{"formula": "Cd2Zn3S3Te2", "sg": "R3m", "case": "neutral S vacancy (site 2 of 3), 30-atom cell, from the pure elements", "xc": "r2SCAN", "formation energy E_f [eV]": 3.41}
{"formula": "BaZrO3", "sg": "I4/mcm", "case": "neutral Zr vacancy, 30-atom cell, from the pure elements", "xc": "SevenNet-0+D3(BJ) (machine-learned potential)", "formation energy E_f [eV]": 15.97}
{"formula": "SiC", "sg": "R3m", "case": "neutral C vacancy, under +2% of biaxial strain in the (111) plane, 54-atom cell, C-rich", "xc": "PBEsol", "remark": "doubtful", "formation energy E_f [eV]": 4.23}
{"formula": "In5PAs3Sb", "sg": "Cm, monoclinic", "case": "Sb(As)^0 (site 1 of 3), 30-atom cell, chemical potentials of the pure elements", "xc": "PBE+D3", "remark": "doubtful: it includes the strain energy of another functional's geometry", "formation energy E_f [eV]": 0.49}
{"formula": "ilmenite SnCdO3", "sg": "R-3, rhombohedral", "case": "O(i)^0, 40-atom cell, chemical potentials of the pure elements", "xc": "LDA", "formation energy E_f [eV]": 1.51}
{"formula": "Al12W", "sg": "Im-3, cubic", "case": "Va(Al)^0, 26-site supercell, μ_Al at the Al-rich limit", "xc": "MACE-MPA-0 (machine-learned potential)", "formation energy E_f [eV]": 1.31}
{"formula": "lonsdaleite (C)", "sg": "P63/mmc, hexagonal", "case": "F(i)^0, 72-atom cell, chemical potentials of the pure elements", "xc": "PBEsol", "formation energy E_f [eV]": 11.61}
{"formula": "Si3CGe2", "sg": "P3m1, trigonal", "case": "Va(Ge)^0 (site 2 of 2), 24-atom cell, chemical potentials of the pure elements", "xc": "SCAN", "remark": "doubtful: it includes the strain energy of another functional's geometry", "formation energy E_f [eV]": 2.30}